First-principles data

We ran rVV10 on 1T-PtS2 (under biaxial strain of +3% in the (10-10) plane, other dimensions fixed) and found that its strain energy per atom is 14.15 meV/atom and its avg. in-plane stress (+ = tension) is 3.665 GPa.